DFT results

Re segregated at the Σ9 (114)[1-10] symmetric tilt grain boundary in bcc W, one segregated atom for every 0.85 nm² of boundary by PBEsol (remark: the same calculation in r2SCAN missed its lab check) -> ΔE_seg for the most stable segregation site, bulk W substitutional reference (negative = attractive) -0.73 eV